DFT results

With r2SCAN+rVV10, we obtain for the potassium silver chloride KAg3Cl4 (I-42m) a hole mass (in the ab plane) of 0.76 m_e and a hole mass (along c) of 8.3 m_e. With r2SCAN+U, we obtain for YMnF7 (P21/c) a hole mass (at 16° from the normal to the ab plane) of 29 m_e. Calculations on the sodium calcium ruthenium chloride NaCaRuCl6 (P-31c) with r2SCAN+rVV10 yield a hole mass (in the ab plane) of 11 m_e and a hole mass (along c) of 28 m_e. With r2SCAN meta-GGA, we obtain for HoZnPO (R-3m) a hole mass (in the ab plane) of 0.33 m_e and a hole mass (along c) of 4.4 m_e. With r2SCAN+rVV10, we obtain for C13H10Br2N2 (C2/c) a hole mass (at 5° from [101]) of 3.4 m_e, a hole mass (along b) of 17 m_e and a hole mass (at 20° from c) of 28 m_e. Calculations on the rubidium lead cerium sulfide Rb2PbCeS4 (P2/m) with r2SCAN+rVV10 yield a hole mass (at 6° from a) of 0.47 m_e, a hole mass (along b) of 1.3 m_e and a hole mass (at 6° from the normal to the ab plane) of 3.4 m_e. Calculations on C23H22BrN3O3 (P1) with r2SCAN+rVV10 yield a hole mass (at 8° from a) of 8.5 m_e and a hole mass (at 12° from [01−1]) of 23 m_e. With r2SCAN+rVV10, we obtain for the magnesium aluminum telluride MgAl2Te4 (I-42m) a hole mass (in the ab plane) of 0.54 m_e and a hole mass (along c) of 1.4 m_e.